Crystal  Symmetry  System  Functional  Result
Ti3Ag2  I4/mmm, #139  neutral Ti on the Ag site, 25-atom cell  PBEsol  density of electronic states g(E) within roughly 0.4 eV on either side of the Fermi level 1.172 states/eV per atom
In2GaP3  Pmn2_1, #31  -  HSE12  calculated maximum gap around the Fermi energy 1.933 eV; calculated E_LUMO − E_HOMO 1.933 eV
(100) KInTe2 surface  I4/mcm, #140  17.1 Å film  PBEsol  conduction band minimum below the vacuum level 4.1 eV
CrPO5  P4/n, #85  -  rVV10  formation enthalpy -2.1 eV per atom